Calculated properties

germanium (Ge), complex formed by interstitial H and Sn at a substitutional site (H_i–Sn_Ge), C3v-symmetric defect of charge -1, computed at the measured unit-cell dimensions; RPBE (remark: the cell may be too small); bond length r(H–Ge) at the defect centre (64-site cell, one-point Brillouin-zone sampling) 1.663 angstrom